Calculated properties

compound	case	functional	remark	result
SiO2(101) (α-cristobalite, 4.9 single silanols/nm²)	reaction B-O-H* + AlMe3 → B-O-AlMe2* + CH4 (next cycle's ligand exchange; following O-H* + BCl3 → O-BCl2* + HCl and then O-BCl2* + H2O → O-BCl(OH)* + HCl and then O-BCl(OH)* + H2O → O-B(OH)2* + HCl; the grafted B is bonded to one O of the surface), simulation cell of area 1.63 nm²	HSE06-D3(BJ)//r²SCAN+rVV10	not checked against measurements	E(pre-reaction complex) − E(surface) − E(gas-phase reactant) -1.12 eV
hydrogen-terminated Ge(001)-2×1 surface	reaction GeH3(g) + H* → GeH4(g) (abstraction by a radical) at a surface Ge atom, surface supercell of 2.56 nm²	HSE06-D3(BJ)//r²SCAN+rVV10	not checked against measurements	adsorption energy before reaction, E(adsorbed) − E(separated) -0.26 eV; E(separated products) − E(separated reactants) -0.59 eV; energy of reaction from isolated reactants to adsorbed products, before any product desorbs -0.93 eV; energy required to desorb the gaseous product 0.35 eV
otherwise hydrogen-terminated Si(001)-2×1 surface	reaction PCl3(g) → PCl2* + Cl* (dissociative adsorption) at the two atoms of one dimer (bare Si and bare Si), simulation cell of area 2.36 nm²	r²SCAN+rVV10	not checked against measurements	E(pre-reaction complex) − E(surface) − E(gas-phase reactant) -1.01 eV; reaction energy relative to the separated reactants -3.20 eV